Calculated properties

We ran DFT (PBEsol) on Y2Lu2O3S3 in Pm and found that its me* is 0.77 m_e.
We ran MACE-MPA-0 (machine-learned potential) on the (110) surface of Fe2RhCo in Fm-3m (6.1 Å film) and found that its E_surf is 2.04 J/m².
When H_i^0 in VMoS2Te2 in P3m1 (24-atom supercell, elemental reference states) is calculated with DFT-LDA (remark: doubtful: it includes the strain energy of another functional's geometry), the ΔEf is -0.47 eV.
When the (100) surface of Sn8AuPt in C222 (12.9 Å thin film) is calculated with optB86b-vdW (remark: doubtful: the cells may differ in a second way, such as a distortion that only some of them made, so their differences needn't come from the stated change), the vacuum work function is 4.33 eV.
When the (100) surface of anti-rutile dititanium nitride (5.0 Å thin film) is calculated with DFT (PBE), the vacuum work function is 3.35 eV.
We ran DFT (PBEsol) on P_Sb in ordered AlSb0.25As0.75 in P-43m (1 out of 4) and found that its calculated largest Eg near the Fermi energy is 0.884 eV and its calculated gap between the highest occupied and lowest unoccupied levels is 0.884 eV.
We ran DFT (r2SCAN) on a neutral Se-on-S antisite (site 2 of 5) in Zn6S5Se in Cm (24-atom cell, from the pure elements) and found that its ΔEf is 0.35 eV.
We ran DFT (PBEsol) on a (110) slab of AlBeB (approx. thickness 9 Å, Zn instead of the outermost Al) and found that its mean nearest-neighbour distance is 2.085 Å, its distance between the outermost atomic planes is 6.985 Å and its dNN between a substituted site and the rest of the film is 2.124 Å.
When ordered Ge0.25Si0.75 in Pmma is calculated with DFT (PBEsol), the calculated E_gap is 0.35 eV.
We ran DFT (PBEsol) on Co3NiGeSi3 in Pm and found that its E_f is -0.54 eV per atom.
We ran DFT (PBEsol) on the (110) surface of VGaS4 in Cmcm (16.9 Å thin film) and found that its E_vac − E_CBM is 3.82 eV.
When the (110) surface of rock salt rubidium hydride (12.6 Å thin film) is calculated with DFT (PBE) (remark: doubtful: it includes the strain energy of another functional's geometry), the E_surf is 0.25 J/m².
We ran DFT (PBE) on ZnCd4MgO6 in Cm and found that its average volume per atom is 12.3 Å³ per atom.
We ran DFT (r2SCAN) on the (001) surface of C49 TiSi2 in Cmcm (7.1 Å film) and found that its density of states N(E) averaged over approximately EF ± 0.2 eV is 0.417 states/eV per atom.
When ordered Mg0.2Cd0.2Zn0.6Se in Imm2 is calculated with DFT (r2SCAN), the hole conductivity effective mass (directional harmonic mean) is 0.356 m_e.
We ran DFT (PBEsol) on PbSi3GeC5 in R3m and found that its alloy formation enthalpy from the R3m parent compounds PbSi4C5 and PbGe4C5 is 3.242 meV per atom.